Computed values

We ran PBEsol+DMFT on VSn3S2Se6 (P3m1) and found that its long-time d-shell moment in the paramagnet (maximum over sites) is 1.310 μ_B, its maximum instantaneous local moment of a d shell is 2.073 μ_B and its quasiparticle mass enhancement factor m*/mb is 2.245.
We ran DFT (PBEsol) on Ca2LaNbO6 (C2/m) and found that its average volume per atom is 14.1 Å3/atom.